Computed values

Formula  Symmetry  System  Theory  Remark  Result
HfN  Fm-3m  cleavage along the (110) plane, interlayer spacing 1.60 Å at the cut, mixed Hf/N termination on both faces  PBEsol on rescaled r2SCAN geometries  not checked against measurements  relaxed W_sep (1×1 cell, total for the two surfaces) 5.97 J m-2; unrelaxed cleavage energy (total for both faces) 6.34 J m-2; maximum traction under rigid separation (estimated at the r2SCAN peak-traction opening) 44.7 GPa
L12 Al3Sc(111) / about 5 Å of melt-quenched TaN / L12 Al3Sc(111) junction  -  mean of 3 small samples, listed from the bottom up, close-packed rows parallel, the two leads aligned  r²SCAN  this method missed its lab check; a learned potential made the glass; the film has reacted with the leads; the parted faces rebuild  relaxed work of separation at the weakest rigid cut 2.36 J m-2